Simulation summary

Q: What does r2SCAN give for TiFe2Co5 [I4/mmm] (remark: doubtful)?
A: The length of lattice vector a is 3.993 Å, the cell length c is 11.77 Å, the density ρ is 8.034 g/cm3, the average nearest-neighbor distance ⟨dNN⟩ is 2.449 Å and the shortest interatomic distance d_min is 2.426 Å.

Q: What does r2SCAN give for GaAl2Sb3(010) [Cc, #9] (film thickness 13.0 Å)?
A: The electron affinity is 4.07 eV.

Q: What does r2SCAN+D3(BJ) give for HfV2O6 [C2/m]?
A: The directionally averaged hole effective mass (harmonic mean) is 3.081 m_0 and the highest spin moment of any atom is 0.787 μ_B.

Q: What does HSE06 give for a neutral O interstitial in MgZr3N [Pmmm] (30-atom cell)?
A: The density of electronic states g(E) within roughly 0.4 eV on either side of the Fermi level is 0.435 states/eV per atom.

Task: estimate the SG4 result for La10Co2InSn [I4/mmm] (remark: doubtful: the cell and its end members may not have kept one structure).
Answer: alloy formation enthalpy from the P4/mmm parent compounds La5CoSn and La5CoIn -0.839 meV per atom

Q: What does PBEsol give for a (11-20) film of MnFe2Co (ca. 7 Å thick) (remark: doubtful)?
A: The length of lattice vector a is 4.226 Å, the cell length b is 7.765 Å, the average nearest-neighbor distance ⟨dNN⟩ is 2.346 Å and the thickness d from the bottommost to the topmost atom is 6.113 Å.

Q: What does r2SCAN give for In2BP3(100) [I-4m2, #119] (film thickness 7.5 Å)?
A: The average nearest-neighbor distance ⟨dNN⟩ is 2.257 Å, the slab thickness d between the centres of the outermost atoms is 6.237 Å and the shortest interatomic distance d_min is 1.927 Å.

Q: What does mBEEF give for Zr3Ru2Si4 [C2/m, #12] (remark: doubtful: it includes the strain energy of another functional's geometry)?
A: The formation energy per atom is -0.82 eV per atom.

Q: What does r2SCAN give for CaIr2Zn4 [I4/mmm, #139]?
A: The formation energy per atom is -0.33 eV per atom.

Task: estimate the r2SCAN+rVV10 result for Mn substituting for Sc in Ra2ScCuO4 [P4/mmm] (1 in 4).
Answer: net magnetic moment of the simulation cell (spin only) 4 μ_B and highest spin moment of any atom 3.440 μ_B

Task: estimate the r2SCAN result for Mn3Co3Si2 [R3m, #160].
Answer: formation energy per atom -0.36 eV per atom

Task: estimate the PBEsol result for ordered InP0.5As0.5(11-20) [P-6m2, #187] (film thickness 9.7 Å) (remark: doubtful).
Answer: density of electronic states g(E) within roughly 0.2 eV on either side of the Fermi level 0.397 states/eV per atom

Q: What does PBEsol give for magnesium incorporated on the mercury sublattice (Mg(Hg)) in RhHg2 [P4/mmm, #123] (substituted fraction x = 1/16)?
A: The density of electronic states g(E) within roughly 0.4 eV on either side of the Fermi level is 0.413 states/eV per atom.

Task: estimate the PET-MAD-S 1.6 (machine-learned potential) result for Nb2Rh2In [I4/mmm, #139].
Answer: V/N 16.9 Å³ per atom

Task: estimate the vdW-DF2 result for the neutral hydrogen interstitial (H(i)) in Nb4Ru [P-1, #2] (35-atom cell, Ru-rich growth conditions) (remark: doubtful: it includes the strain energy of another functional's geometry).
Answer: formation energy E_f 0.39 eV

Task: estimate the HSE06+D3(BJ) result for a neutral phosphorus vacancy (V(P)) in AsP [P3m1, #156] (supercell of 36 atoms).
Answer: density of electronic states g(E) within roughly 0.4 eV on either side of the Fermi level 0.167 states/eV per atom

Q: What does PET-OMat-S (machine-learned potential) give for NaAl11N12 [P1, #1] (close dopant pair) (remark: doubtful: the cell, or its vacuum, may be too small for this result)?
A: The defect pairing energy (negative when pairing is favourable) is 0.038 eV.

Q: What does HSE06 give for a neutral aluminum vacancy (V(Al)) (site 4 of 5) in Ca2AgAl7 [P4mm, #99] (supercell of 40 atoms)?
A: The density of electronic states g(E) within roughly 0.4 eV on either side of the Fermi level is 0.241 states/eV per atom.

Q: What does r2SCAN+SOC give for barium incorporated on the lanthanum sublattice (Ba(La)) in La2Ir2Cu [C2/m, #12] (substituted fraction x = 1/12)?
A: The density of electronic states g(E) within roughly 0.4 eV on either side of the Fermi level is 0.571 states/eV per atom.

Task: estimate the r2SCAN+D3(BJ) result for arsenic incorporated on the selenium sublattice (As(Se)) (site 3 of 4) in ordered W0.75Mo0.25S0.5SeTe0.5 [P3m1, #156] (substituted fraction x = 1/12).
Answer: theoretical ε(lowest unoccupied) − ε(highest occupied) 0.000 eV

Q: What does r2SCAN give for Sr6S5Se [C2/m] (remark: doubtful)?
A: The electron band mass is 0.41 m_0.

Task: estimate the PBEsol result for CuZnTe2 [P3m1, #156].
Answer: density of electronic states g(E) within roughly 0.2 eV on either side of the Fermi level 0.475 states/eV per atom and mean Fermi velocity ⟨vF⟩ 4.869 10⁵ m/s

Task: estimate the PBEsol result for Ti3RhZn2(110) [P4mm, #99] (film thickness 6.6 Å).
Answer: E_surf 1.98 J/m²

Q: What does optB88-vdW give for zirconium incorporated on the titanium sublattice (Zr(Ti)) (next to 9 Pd and 5 Ti) in Ti3Pd5 [P4/mmm, #123] (substituted fraction x = 1/12)?
A: The density of electronic states g(E) within roughly 0.4 eV on either side of the Fermi level is 0.756 states/eV per atom.

Task: estimate the r2SCAN result for CaPd4Ge2(001) [P42/mnm, #136] (film thickness 7.7 Å).
Answer: E_vac − EF 4.01 eV

Task: estimate the HSE06 result for a neutral Ga-on-Mn antisite in MnCo3Ga2 [Cmmm] (24-atom cell) (remark: doubtful: the cells may be in different spin or electronic states, so their differences needn't come from the stated change).
Answer: density of electronic states g(E) within roughly 0.4 eV on either side of the Fermi level 0.281 states/eV per atom, spin polarisation near the Fermi level -7.60 % and net magnetic moment of the simulation cell (spin only) 26.45 μ_B

Task: estimate the PBEsol+SOC result for a (001) film of InSn2 (thickness ≈ 7 Å, Si substituted for the outermost Sn) (remark: doubtful).
Answer: E_vac − EF 4.66 eV

Task: estimate the HSE12s result for In4Se3S [P2/m].
Answer: theoretical band gap 1.43 eV

Q: What does BLYP give for Ru2Al3 [I4/mmm, #139]?
A: The density of electronic states g(E) within roughly 0.4 eV on either side of the Fermi level is 0.310 states/eV per atom.

Q: What does rMS-RPBEl give for the (10-11) surface of RaSb2O6 [P-31m] (11.0 Å film)?
A: The electron affinity is 3.69 eV.

Q: What does GAM give for iodine incorporated on the sulfur sublattice (I(S)) (next to 4 Zn) in ordered Cd0.2Zn0.8S0.4Se0.6 [Imm2, #44] (substituted fraction x = 1/6) (remark: doubtful: it includes the strain energy of another functional's geometry)?
A: The substitution energy E_sub is 1.66 eV.

Q: What does LDA give for a sheet of NbOBr2 (niobium oxide dibromide) [P-1, #2] (1 layer thick)?
A: The electron band mass is 0.66 m_0.